DFT results

| Crystal | Space group | Theory | Remark | Heat of formation [eV per atom] |
|---|---|---|---|---|
| BiSb3P4O4 | P1 | r²SCAN+D4 | doubtful: it includes the strain energy of another functional's geometry | -0.9 |
| CuRhTi | C2/c | PBEsol | - | -0.5 |
| AlBP2 | P3m1 | r2SCAN | - | -0.3 |
| TaPt2S5Te | Cm | rVV10 | - | -0.5 |
| Hf2NbAlC4 | Pmmm | HSE06 | doubtful: it includes the strain energy of another functional's geometry | -0.6 |
| Ca5SrGe2O2 | I4/mmm | r²SCAN+rVV10 | - | -1.7 |
| Al3Ga2N5 | R3m | TPSS | doubtful: it includes the strain energy of another functional's geometry | -1.1 |
| MnCoNiTl | F-43m | SCAN | doubtful: it includes the strain energy of another functional's geometry | 0.1 |
| Ir3LaB2 | P6/mmm | RPA@r²SCAN | doubtful: it includes the strain energy of another functional's geometry | -0.6 |
| Zr2HfS6 | R-3 | LDA | doubtful: it includes the strain energy of another functional's geometry | -1.7 |
| Sn2HfO6 | P-31m | RPA@r²SCAN | - | -2.5 |
| CdLi2SiSe2Te2 | Fmm2 | LDA | - | -0.6 |
| NbVS5 | P21/m | rVV10 | - | -0.8 |
| TaSr3N3 | Cmcm | MACE-MPA-0 (machine-learned potential) | - | -0.9 |
| Cd3BaTe4 | Cmmm | r2SCAN | - | -0.7 |
| Cd2PbRb2Se4 | C2/m | r²SCAN+rVV10 | - | -1.0 |